r2SCAN+rVV10 predicts that the calcium nickel oxide Ca2Ni3O8 [C2/m, no. 12] has a magnetic moment of 0.0 μ_B/atom.
Meep, on r2SCAN predicts that the Na-Pd-Tl compound Na5Pd2Tl5 [R-3m, no. 166] has a wire grid polariser extinction ratio (ER) at 365 nm of 17.7 dB and a transmittance of the wire-grid polarizer at 365 nm of 62 %.
the bands' velocities (r2SCAN, with PBEsol's spin-orbit correction) predicts that the Mg-Ni-Sn compound MgNi2Sn2 [Pmmn, no. 59] has an unscreened plasma frequency (r2SCAN, spin-orbit corrected where applicable) of 5.12 eV.
hybrid DFT (HSE06) predicts that CdAlSbTe [R3m, no. 160] has a calculated minimum direct band gap of 1.70 eV and a calculated SOC-corrected band gap of 1.44 eV.
DFT (r2SCAN) predicts that the Ba-Ag-Cd-In compound Ba3AgCd2In [Cmcm, no. 63] has a magnetic moment of 0.0 μ_B/atom.
Boltzmann equation in PET-OMat, on a structure that the potential relaxed and DFT didn't predicts that MgRh2Ge2O8 [Imm2] (temperature: 300, grain: 20) has an orientationally averaged κph at T = 300 K from the BTE with MLIP force constants of 22.96 W/(m K), a lattice contribution to the thermal conductivity at 300 K, maximum over all directions (Boltzmann transport, machine-learnt potential) of 24.56 W/(m K), a lattice thermal conductivity along the least conductive direction at 300 K (BTE, machine-learned potential) of 20.93 W/(m K), a lattice thermal conductivity anisotropy ratio κ_max/κ_min at 300 K (BTE, machine-learned potential) of 1.17, a mean phonon thermal conductivity κph at 300 K for isotopically pure material (Boltzmann transport, machine-learned force field) of 23.31 W/(m K) and a mode-averaged relative phonon linewidth ⟨Γ/ω⟩ (MLFF + BTE, 300 K) of 1.00 %.
phonons alone in r2SCAN, at 300 K gives C15 LaMg2 an electron mean free path λ at 300 K (r2SCAN) of 3.7 nm.
HSE06+D3 predicts that Mg2InPN4 [Pmn21, no. 31] has an average volume per atom of 12 Å³ per atom.
TASK gives Ag4TeS5 [P-1, no. 2] a calculated difference between the minimum direct gap and the fundamental gap with the TASK functional of 0.25 eV.
r2SCAN+rVV10 gives InPF6 [R-3, no. 148] an enthalpy of formation of -2.7 eV atom⁻¹.
HSE06, on the structure from r2SCAN+U, of the electrons alone, at long wavelengths gives HfMoO4 [Cmmm] a refractive index anisotropy (Δn) of 0.362 and a refractive index (RI) of 2.308.
r2SCAN+rVV10 gives the magnesium indium sulfide Mg2In2S5 [P-3m1, no. 164] an enthalpy of formation of -1.2 eV atom⁻¹.